Calculated properties

compound	symmetry	case	method	remark	result
HfO2	Pca21	Si on Hf's site next to a vacancy of O, charge -3, spin 1/2, on the O site with 3 Hf at a mean 2.10 Å, about C1 symmetry, nucleus: O with 3 Hf at 2.04 to 2.10 Å, 2.89 Å from the atom with the most spin	DD-PBE0 on HSE06 geometries	the electron may be partly the host's own	isotropic ¹⁷O hyperfine coupling a -6.96 MHz; axial ¹⁷O hyperfine coupling b (A∥ = a + 2b) -3.84 MHz; quadrupole coupling eQVzz/h of ¹⁷O 1.90 MHz; net spin on the atom (in its Voronoi cell) 0.037 electrons
monoclinic ZrO2	P21/c	Se on O's site, charge +1, spin 1/2, on the O site with 3 Zr at a mean 2.09 Å, about C1 symmetry, nucleus: O with 3 Zr at 2.06 to 2.27 Å, 2.42 Å from the atom with the most spin	r²SCAN on HSE06 geometries	this charge is never the stable one; in a test radical the isotropic part was over 25% off the all-electron value	isotropic ¹⁷O hyperfine coupling a -56.3 MHz; axial ¹⁷O hyperfine coupling b (A∥ = a + 2b) -36.0 MHz
α-Al2O3	R-3c	N on O's site next to Si on Al's site, charge -1, spin 1/2, about C1 symmetry, nucleus: O with 3 Al at 1.77 to 1.89 Å, 2.49 Å from the atom with the most spin	DD-PBE0 on HSE06 geometries	this charge is never the stable one	isotropic ¹⁷O hyperfine coupling a -102 MHz; axial ¹⁷O hyperfine coupling b (A∥ = a + 2b) -12.8 MHz; quadrupole coupling eQVzz/h of ¹⁷O 3.09 MHz; net spin on the atom (in its Voronoi cell) 0.099 electrons
HfZrO4	Pc	Ta on Hf's site next to a vacancy of O, polar orthorhombic phase, Hf and Zr in alternate (001) planes, charge -2, spin 1/2, on the O site with 1 Hf and 2 Zr at a mean 2.11 Å, about C1 symmetry, nucleus: O with 2 Hf at 2.13 to 2.24 Å and 2 Zr at 2.16 to 2.24 Å, 5.15 Å from the atom with the most spin	r²SCAN on HSE06 geometries	in a test radical the isotropic part was over 25% off the all-electron value	isotropic ¹⁷O hyperfine coupling a -8.84 MHz; axial ¹⁷O hyperfine coupling b (A∥ = a + 2b) -1.46 MHz